Simulation summary

SrMnAs (P4/nmm), at 4.5 GPa
functional: HSE06 hybrid DFT
remark: doubtful: it relaxed to a cell whose proportions differ from the given one's by over 8%
transverse wave speed cT in a polycrystalline solid: 2.755 km/s
θD from the mean sound velocity: 322.6 K

Pt2Zn4GaSi (P-6)
functional: PET-MAD-S 1.6 (machine-learned potential)
transverse wave speed cT in a polycrystalline solid: 2.166 km/s
θD from the mean sound velocity: 291.4 K